First-principles data

Experiment gives unstrained CuCrO2 (R-3m) a band gap of 3.2 eV. PBEsol+DMFT predicts that 2H delafossite CuCrO2 ((0001) plane strained biaxially by +0.75%) has a calculated bandgap of 2.0 eV.
r2SCAN meta-GGA gives Mn4Co8SnPb3 [Pm-3m] a density of states within about 0.4 eV of the Fermi energy of 0.591 states/eV per atom, a spin polarization around the Fermi energy of -9.92 % and a largest local spin magnetic moment μ_spin of 3.584 μ_B.
rigid-ion Morse (force field) gives Ca3Ti2O7 [Cmc21] (-0.75% biaxial strain in the (001) plane) a strain energy of 1.212 meV/atom and a mean in-plane stress (negative in compression) of -2.169 GPa.
r²SCAN+D3(BJ) gives C8O4Te2 [Pnnm] (biaxially strained by +3% in the (001) plane, cell otherwise fixed) (remark: without LO-TO splitting) a highest phonon wavenumber at q = 0 (without LO–TO splitting) of 1830 1/cm.
HSE06 hybrid DFT predicts that LaV2 [P6/mmm] (remark: not the ground state; doubtful: it relaxed to a cell whose proportions differ from the given one's by over 8%) has a density of states within about 0.2 eV of the Fermi energy of 1.189 states/eV per atom and an average v_F of 3.459 10⁵ m/s.
PET-OMat-S (machine-learned potential) gives CrInO4 [P-3m1] a lowest zone-centre optic mode frequency (negative when imaginary) of -45.14 1/cm.
DFT (PBEsol) gives CoIn2TiO6 [R3] (remark: doubtful: the gap is so narrow that the bands may be inverted) a m_e* of 3.26 m_e.
DFT (PBEsol) gives Ti2MnRh2CoAl2 [P-4m2] a unit-cell parameter a of 4.178 angstrom, a length of lattice vector c of 5.929 angstrom, a crystallographic density D_x of 7.532 g cm⁻³ and a nearest-neighbor distance averaged over all atoms of 2.550 angstrom.